Computed values

prereaction complex for the insertion Nb(CH₃)₃Cl₂(g) + SiF₂(g) → Nb(SiClF₂)(CH₃)₃Cl(g), singlet / ωB97M-V//ωB97X-D3(BJ) (remark: not checked against measurements) / enthalpy minus the summed enthalpies of the isolated reactants, all at 298 K: -19.3 kJ mol⁻¹